amorphous Ta2O5, H_{O} center, site-averaged; HSE06 hybrid DFT (remark: this method failed its lab check; a learned potential made the glass); ε(1+/0) − Ev: 4.35 eV; donor ionization energy (1+/0): 0.53 eV; acceptor ionization energy (0/1−): 4.49 eV; Ec − ε(0/1−): 0.39 eV; ε(1+/1−) − Ev: 4.42 eV; Ec − ε(1+/1−): 0.46 eV
amorphous ZrO2, Ti_{i} center, site-averaged; r2SCAN meta-GGA (remark: the same calculation in HSE06 failed its lab check; a learned potential made the glass); ε(4+/3+) − Ev: 2.28 eV; ε(3+/2+) − Ev: 2.98 eV; ε(2+/1+) − Ev: 3.45 eV; ε(1+/0) − Ev: 3.65 eV; ε(2+/0) − Ev: 3.55 eV
amorphous HfSiO4, Co_{Si} center, site-averaged; HSE06 hybrid DFT (remark: this method failed its lab check; a learned potential made the glass); ε(1+/0) − Ev: 0.71 eV; donor ionization energy (1+/0): 5.23 eV; acceptor ionization energy (0/1−): 1.75 eV; Ec − ε(0/1−): 4.19 eV; ε(1−/2−) − Ev: 2.72 eV; Ec − ε(1−/2−): 3.22 eV
amorphous Si3N4, I_{N} center, site-averaged; HSE06 hybrid DFT (remark: this method failed its lab check in oxides; a learned potential made the glass); ε(2+/0) − Ev: 1.48 eV; Ec − ε(2+/0): 2.73 eV
amorphous HfO2, Se_{Hf} center, site-averaged; r2SCAN meta-GGA (remark: the same calculation in HSE06 failed its lab check; a learned potential made the glass); ε(2+/1+) − Ev: 1.23 eV; ε(1+/0) − Ev: 0.29 eV; acceptor ionization energy (0/1−): 2.76 eV; ε(2+/0) − Ev: 0.76 eV
amorphous Al2O3, Ag_{i} center, site-averaged; HSE06 hybrid DFT (remark: this method failed its lab check; a learned potential made the glass); ε(1+/1−) − Ev: 4.28 eV; Ec − ε(1+/1−): 1.19 eV
amorphous Hf2Si2O5N2, interstitial B, mean over sites; HSE06 hybrid DFT (remark: this method failed its lab check in oxides; a learned potential made the glass); ε(3+/2+) − Ev: 2.92 eV; Ec − ε(3+/2+): 1.46 eV; ε(2+/1+) − Ev: 1.86 eV; Ec − ε(2+/1+): 2.52 eV; ε(3+/1+) − Ev: 2.39 eV; Ec − ε(3+/1+): 1.99 eV
amorphous La2Si2O7, O_{i} center, site-averaged; HSE06 hybrid DFT (remark: this method failed its lab check; a learned potential made the glass); ε(0/2−) − Ev: 2.15 eV; Ec − ε(0/2−): 3.69 eV